uncovered (111) face of rhodium, surface Rh atom (bonded to 9 Rh, and to Cl of the adsorbate; level with the adsorbate-free surface's top heavy atom; one of 3 alike) beside intact adsorbed SiCl4, areal coverage of 1.01 per square nanometer; r2SCAN ΔSCF on r2SCAN+rVV10 geometries (remark: its lab check passed, but had no case like this; at best metastable, as a reacted form is lower); Rh 3d5/2 XPS peak position on a Fermi-referenced binding-energy scale calibrated with one measured line 306.78 eV; ΔE$_{B}$(Rh 3d5/2) relative to the substrate line -0.44 eV; initial-state component of the Rh 3d5/2 binding energy shift with respect to the substrate line -0.48 eV; final-state term of ΔE$_{B}$(Rh 3d5/2) relative to the substrate peak 0.04 eV